Computed values

Compound  Space group  System  Functional  Remark  Result
bare (0001)-oriented Ru  -  band of the antisymmetric C-H stretch of CH2 bonded to C and three Ru (one mode per cell) at the reacting site after the step ZnEt* → Zn* + Et* (earlier: ZnEt2 dissociates at its bond to Et), in-plane cell area of 1.0 nm²  DFT (PBEsol)  the product may have lower forms  mean bond length ⟨r⟩ of the stretching bonds 1.183 Å
AlN(0001) with three of every four top Al atoms bonded to NH₂ and the fourth to NH₃  -  recoil ejection of NH2 from the surface, center-of-mass impulse on NH₂ along the outward normal, with its N atom 0.57 Å below the highest atom and 1 N-Al bond to the substrate, cell area 1.00 nm², T = 0 K  r2SCAN meta-GGA  -  initial length of the N–Al bond to the surface 1.85 Å; mean N-H bond length within the group before the kick 1.01 Å; total Bader charge of the group before recoil -0.78 e; q(N) of the kicked atom (Bader partitioning, before recoil) -1.58 e; average Bader charge on the bonded Al neighbours prior to recoil 2.40 e
cubic yttria  Ia3̄, #206  Hf_Y–Ge_Y, Q = -2 e, one Y site with CN = 6, d(Y–O) = 2.28 Å, the other with CN = 6, d(Y–O) = 2.25–2.33 Å  r2SCAN meta-GGA  -  QTAIM charge of a single O atom 1.5 Å away from the defect centre -1.37 e; QTAIM charge of a single O atom 1.9 Å away from the defect centre -1.41 e; average Bader charge of 3 O atoms 2.9 Å from the defect center -1.44 e; average Bader charge of 2 Y atoms 2.9 Å from the defect center 2.21 e; QTAIM charge of a single Y atom 3.2 Å away from the defect centre 2.15 e; QTAIM charge of a single O atom 3.4 Å away from the defect centre -1.44 e
alpha-cristobalite SiO₂ (101) surface carrying 4.9 × 10¹⁴ single silanols/cm²  -  band of the symmetric C-H stretch of CH3 bonded to O (3 modes per cell) at the reacting site before the step O-Hf(OMe)3* + H2O → O-Hf(OH)(OMe)2* + MeOH (earlier: Hf(OMe)4 monomer binds at O-H and loses OMe as MeOH), in-plane cell area of 1.6 nm²  rev-vdW-DF2  such values missed their lab check in r2SCAN+rVV10  intensity-weighted mean harmonic frequency 2906 cm⁻¹
rearranged form of amorphous HfO2 with F, then modified (O replaced by 2 F: 1.7 per nm²)  -  recoil ejection of HfF from the surface, kick along the outward surface normal applied to HfF as a unit, 5 Hf-O and 2 Hf-F surface bonds, Hf 3.35 Å beneath the topmost atom, 1.19 nm² supercell, T = 0 K  r2SCAN molecular dynamics  not checked against measurements; it probably comes clear as an ion, and the cost of making it neutral is counted; may be off, as the trajectory didn't conserve energy well; it probably has to squeeze past another atom; a learned potential made the glass; the threshold for a recoil of one of its atoms alone could be quite different  critical recoil energy for the Hf to be ejected as HfF₃O 18.4 eV
Sn substituting for Al at the Σ5 (310)[001] symmetric tilt grain boundary in IrAl with the CsCl structure  -  1 solute atom per 0.85 nm²  r2SCAN meta-GGA  not checked against measurements  Rice-Wang strengthening energy per solute atom (positive = strengthening, negative = embrittling), solute in its most stable site on either fracture surface -1.23 eV; segregation-induced change in ideal work of fracture per unit area, solute at its most stable site on either fracture surface -0.23 J m-2; FS segregation energy of the solute from a substitutional site in bulk IrAl, minimum-energy site on either fracture surface (negative = bound) -3.26 eV
Hf₀.₅Zr₀.₅O₂:(Ge,Ti) in the polar Pca2₁ phase, on 6.25% and 6.25% of cation sites respectively  -  fully relaxed at zero stress, one Hf₁₄Zr₁₄Ge₂Ti₂O₆₄ special quasirandom structure, uniform switching path that exchanges the polar and spacer layers  DFT-LDA  not checked against measurements  energy of the switched state relative to the initial state, with the dopant sites unchanged 0.9 meV per formula unit; P_sp (half the switching charge along c) 46.9 μC/cm²
4H-silicon carbide  P6₃mc, #186  Mg_Si–As_Si, 4H polytype, charge 0, spin 1/2, on the quasi-cubic site of Si and the quasi-cubic site of Si, about C1 symmetry, nucleus: As with 4 C at 1.86 to 1.93 Å, part of the defect, 5.01 Å from the atom with the most spin  HSE06 hybrid DFT  the isotropic part lacks core polarization; in a test radical the isotropic part was over 25% off the all-electron value  Fermi contact hyperfine constant of ⁷⁵As 0.79 MHz; ⁷⁵As anisotropic HFCC (A∥ − A_iso)/2 1.27 MHz